First-principles data

## InGaBi2 (P3m1), (11-20) surface, 7.0 Å film
PBE results
calculated band gap: 0.4 eV

## Mg3P2 (P-3m1, no. 164), (11-20) slab, 8.3 Å thick film
vdW-DF-cx results
calculated band gap: 1.0 eV
experiment: bulk Mg3P2 (Ia-3): band gap = 1.6 eV (approximate value)

## ordered SnSe1.5S0.5, two-dimensional crystal
PET-MAD-S 1.6+D3(BJ) (machine-learned potential) results
remark: doubtful: the cell and its end members may not have kept one structure
energy of mixing from SnS2 and SnSe2 as such sheets: 4.795 meV/atom

## WNb (Pm-3m, no. 221)
PET-OMat-S (machine-learned potential) results
volume: 17 Å³/atom

## HgTe, (110) film, about 7 Å thick, with S for the outermost Te
LDA results
calculated band gap: 0.5 eV

## ordered GaP0.25As0.75 (Pmm2, no. 25), neutral arsenic vacancy (site 2 of 2), 32-atom cell, μ_i = μ_i(pure element)
PBE results
remark: doubtful: it includes the strain energy of another functional's geometry
defect formation energy: 2.9 eV

## ordered Al1.5Ga0.5O3 (Cm, no. 8)
PBEsol results
mean distance from Ga to its 4 nearest neighbours: 1.956 Å
mean distance from Al to its 4 nearest neighbours: 1.817 Å

## CuNiSe2S2 (P2/m, no. 10)
PBEsol results
remark: without LO-TO splitting
top optical phonon: 397 cm-1

## Si5C2Ge3 (R3m), neutral H interstitial, 30-atom cell
revPBE results
density of states within about 0.4 eV of the Fermi level: 0.139 states/eV per atom

## HgCd2S3 (P3m1, no. 156), neutral sulfur vacancy (site 2 of 6), 36-atom cell, μ_i = μ_i(pure element)
MACE-MPA-0 (machine-learned potential) results
defect formation energy: 1.6 eV

## Co, (001) thin film, ~12 Å thick, outermost Co replaced by Cu
PBE results
density of states within about 0.2 eV of the Fermi level: 1.023 states/eV per atom
spin polarisation near the Fermi level: -68.76 %
largest spin moment on one atom: 1.758 μB

## AuAg (R-3m, no. 166), copper at the silver position, substitution level 1/16
PBEsol results
lattice constant a: 2.869 Å
lattice constant c: 14.03 Å
mean distance from the doped site to its 12 nearest neighbours: 2.830 Å
change in volume per atom: -0.823 %

## Ta2TeSe2S (P3m1, no. 156)
LDA (VWN) results
density of states within about 0.4 eV of the Fermi level: 0.533 states/eV per atom

## InBP2, (11-20) film, about 7 Å thick (on the ordered crystal's own axes), with Sb for the outermost P
HSE06+D3(BJ) results
electron affinity: 4.0 eV

## Mo2Nb (P-3m1, no. 164)
PET-OMAD-S (machine-learned potential) results
energy of formation: -0.1 eV/atom

## ordered PbS0.5Se0.5 (P4/mmm, no. 123), (110) slab, 12.0 Å thick film
r2SCAN results
ionization energy: 4.6 eV

## ordered Ge0.75Si0.25 (P63mc, no. 186), (10-10) slab, film thickness: 13.9 Å, termination: H
r2SCAN+rVV10 results
electron affinity: 3.7 eV

## cubic perovskite CaSnO3 (Pm-3m)
PW91 results
longitudinal speed of sound in a polycrystal: 7.155 km/s
transverse speed of sound in a polycrystal: 4.048 km/s
elastic Debye temperature: 565.9 K
experiment: CaSnO3 (orthorhombic, Pnma): longitudinal speed of sound = 6.97 km/s (polycrystal), transverse speed of sound = 4.02 km/s (polycrystal)

## ZnTe, (110) slab, 15.0 Å thick film
PW91 results
calculated smallest direct gap: 1.664 eV
experiment: bulk ZnTe (F-43m): band gap = 2.26 eV (298 K)

## PtAg (P4/mmm, no. 123)
PET-OMAD-S (machine-learned potential) results
volume: 16 Å³/atom

## cubic pyrochlore Y2Ge2O7
PBEsol0 results
calculated widest gap near the Fermi level: 5.426 eV
calculated gap between filled and empty levels: 5.426 eV

## δ-WN (P-6m2), (11-20) surface, 8.6 Å film
PBE results
surface energy: 1.6 J/m2

## SrCd2As2 (P-3m1), neutral Cd vacancy, under +1.2% of biaxial strain in the (0001) plane (on the ordered crystal's own axes), 30-atom cell, from the pure elements
SevenNet-l3i5 (machine-learned potential) results
defect formation energy: 1.3 eV

## ordered InSe0.5Te0.5 (Cm, no. 8)
PBE+D3 results
remark: doubtful: the gap is so narrow that the bands may be crossed or inverted
calculated band gap: 0.0 eV